Crystal & Symmetry & Case & Theory & Remark & Result & measured \\
\hline
Ca$_{2}$Zn$_{2}$Sb$_{2}$O & #194 & - & r2SCAN & - & conduction-band effective mass 0.31 m_0 & - \\
NbRhNi$_{2}$ & #123 & - & SevenNet-l3i5 (machine-learned potential) & - & softest optical mode frequency at q = 0 (negative if unstable) 103.2 cm⁻¹ & - \\
CaAl$_{3}$Zn & #107 & - & r2SCAN & - & bulk resistivity at room temperature 11 μΩ·cm & - \\
Rb$_{2}$CN$_{2}$ & #12 & - & PBEsol & - & ε$_{s}$ 8 & - \\
Ba$_{2}$Al$_{3}$InO$_{8}$ & #143 & - & HISS+SOC & doubtful: it includes the strain energy of another functional's geometry & energy of mixing ΔE$_{mix}$ (reference states: BaAl$_{2}$O$_{4}$ and BaIn$_{2}$O$_{4}$, both in space group P6322) 6.949 meV/atom & - \\
ZnIr$_{2}$Ga & #225 & - & AM05 & - & softest optical mode frequency at q = 0 (negative if unstable) 140.0 cm⁻¹ & - \\
KScO$_{2}$ & #194 & - & PET-OMat-S (machine-learned potential) & - & V/N 14 Å3/atom & - \\
γ-MoC & P-6m2 & - & LDA & - & softest optical mode frequency at q = 0 (negative if unstable) 560.8 cm⁻¹ & - \\
PtTe & #166 & - & optB88-vdW & - & softest optical mode frequency at q = 0 (negative if unstable) 85.01 cm⁻¹ & - \\
SbOBr & P4/nmm & - & r2SCAN & - & calculated min. direct gap 2.334 eV & - \\
MgInI2Cl & P4/mmm & - & PBEsol & - & V/N 32 Å3/atom & - \\
RbCdBiI$_{6}$ & #149 & - & r2SCAN & - & lattice constant a 7.851 Å; c-axis lattice parameter 8.073 Å; density 4.501 g/cm^3; average nearest-neighbor distance 3.095 Å; minimum first-shell distance around Cd 3.012 Å; distance from Cd to its farthest first-shell neighbor 3.012 Å & - \\
Ni$_{3}$InSn$_{2}$ & #191 & +3% biaxial strain parallel to (0001) & LDA & - & electronic density of states near the Fermi level (within about 0.2 eV) 0.375 states/eV per atom & - \\
SrTe$_{2}$ & #15 & - & PET-MAD-S 1.6 (machine-learned potential) & - & isotropic average of the lattice thermal conductivity tensor at 300 K 1.115 W/(m K); average lattice thermal conductivity of the isotopically pure crystal at 300 K 1.119 W/(m K) & - \\
Al$_{5}$As$_{2}$Sb$_{3}$ & #44 & - & r2SCAN & - & V/N 27 Å3/atom & - \\
RhCuAg$_{4}$ & #47 & - & r2SCAN & - & incompressibility 128 GPa & - \\
Sc$_{2}$SiTe & #166 & +2% biaxial (10$\bar{1}$0) strain at constant perpendicular cell length & r2SCAN & - & softest optical mode frequency at q = 0 (negative if unstable) 116.7 cm⁻¹ & - \\
Ba2Y2LiAg3 & I4mm & - & LDA & - & electronic density of states near the Fermi level (within about 0.2 eV) 0.831 states/eV per atom & - \\
In$_{6}$SbAs$_{5}$ & #8 & - & PBEsol & - & electronic density of states near the Fermi level (within about 0.4 eV) 0.085 states/eV per atom & - \\
TiSn$_{3}$C$_{4}$ & #160 & - & r2SCAN & - & directionally averaged hole effective mass (harmonic mean) 0.452 m_0 & - \\
Cd$_{3}$HgTe$_{4}$ & #160 & +0.75% [1$\bar{1}$00] uniaxial strain & HSE06 & - & softest optical mode frequency at q = 0 (negative if unstable) 21.80 cm⁻¹ & - \\
La$_{3}$O$_{4}$Br & #123 & - & HISS & - & calculated min. direct gap 4.721 eV & - \\
BaSr$_{3}$Mg$_{2}$As$_{4}$ & #8 & same cell size and shape as BaSr$_{3}$Mg$_{2}$P$_{4}$ & HSE06 & - & calculated min. direct gap 1.863 eV & - \\
ZnInGaTe$_{2}$S$_{2}$ & #1 & - & r2SCAN+D3(BJ) & - & V/N 27 Å3/atom & - \\
BaCu4P2 & Cmmm & - & r2SCAN & - & V/N 17 Å3/atom & - \\
Na2LiI3Br6 & C2/m & - & BLYP & - & directionally averaged hole effective mass (harmonic mean) 1.669 m_0; energy of mixing ΔE$_{mix}$ (reference states: NaIBr$_{2}$ and LiIBr$_{2}$, both in space group R$\bar{3}$m) 0.643 meV/atom & - \\
Nb$_{2}$RuCu & #225 & - & r2SCAN & - & softest optical mode frequency at q = 0 (negative if unstable) 58.62 cm⁻¹ & - \\
MgBeCd$_{4}$Se$_{2}$Te$_{4}$ & #5 & +2% [010] uniaxial strain & PBE0 & - & calculated min. direct gap 2.321 eV & - \\
Mo4Pt3Cu & Cmm2 & - & PBEsol & - & formation energy -0.2 eV atom⁻¹ & - \\
Ag$_{2}$HgGeS$_{4}$ & #121 & - & DSH & - & calculated min. direct gap 1.583 eV & - \\
RbCdAs & #129 & - & HSE06 & - & calculated energy gap 0.8 eV & - \\
LuVO$_{4}$ & #63 & - & HISS+SOC & - & calculated energy gap 5.6 eV & LuVO4 (I41/amd): band gap 3.8 eV (single crystal) \\